Computed values

* Al$_{3}$As$_{2}$InSb$_{2}$ [R3m, no. 160], at 3 GPa: hybrid DFT (HSE06) computed bandgap 1.28 eV
* Li$_{2}$S$_{3}$Si [Cc, no. 9]: evGW0@r2SCAN computed bandgap 5.22 eV
* SnTiGe2Te2 [P4mm], +2.4% uniaxial strain along [001]: WC computed bandgap 0.00 eV
* In3AlAsP3 [Pmm2]: r2SCAN0+SOC computed bandgap 2.65 eV
* Au$_{2}$MgSe$_{4}$ [I4$_{1}$/a, no. 88]: hybrid DFT (HSE06) computed bandgap 0.74 eV
* ilmenite-type O$_{3}$SiZn: HISS computed bandgap 7.18 eV
* Cl$_{4}$MgRb$_{2}$ [I4/mmm, no. 139]: hybrid DFT (HSE06) computed bandgap 6.24 eV
* InGa3Te3S [P3m1], at 2 GPa: HSE06+D3 computed bandgap 1.01 eV
* Pt$_{2}$SrY [Amm2, no. 38], at the lattice parameters of CaYPt$_{2}$: WC computed bandgap 0.00 eV
* As$_{4}$Li$_{6}$LuY [C2/m, no. 12]: hybrid DFT (HSE06) computed bandgap 0.66 eV
* Ca$_{6}$Ni$_{3}$Pd$_{2}$Rh [Immm, no. 71]: hybrid DFT (HSE06) computed bandgap 0.00 eV
* hexagonal delafossite CuO$_{2}$Sc, uniaxial strain ε = -2% along [0001]: hybrid DFT (HSE06) computed bandgap 3.65 eV; vs experiment: unstrained CuO2Sc (phase not stated): optical gap = 3.3 eV
* CHf$_{3}$N$_{3}$Ti [Pmm2, no. 25], at the lattice parameters of Hf$_{3}$ZrCN$_{3}$: HISS computed bandgap 0.00 eV
* CaF2-type Ga$_{2}$Pt: hybrid DFT (HSE06) computed bandgap 0.00 eV; vs experiment: band gap = 0 eV (CaF2 type, a metal, no gap)
* Al$_{2}$BiIn$_{2}$P$_{3}$ [Amm2, no. 38]: hybrid DFT (HSE06) computed bandgap 0.70 eV
* BaC$_{2}$Fe$_{2}$ [I4/mmm, no. 139], +3% (001) biaxial strain, out-of-plane dimension fixed: DFT (LDA) computed bandgap 0.00 eV